Simulation summary

With PBE+SOC, we obtain for Sr2ZrTiO6 in Fm-3m (remark: doubtful: it includes the strain energy of another functional's geometry) an energy of mixing from SrTiO3 and SrZrO3 in the Pm-3m structure of 2.773 meV/atom.